{"formula": "Ge2Bi3SbTe8", "sg": "Pm", "case": "freestanding sheet, 1-layer", "xc": "rev-vdW-DF2", "heat of formation [eV atom⁻¹]": -0.12}
{"formula": "ZrTa3C4", "sg": "Pm-3m", "xc": "MACE-MPA-0 (machine-learned potential)", "heat of formation [eV atom⁻¹]": -0.73}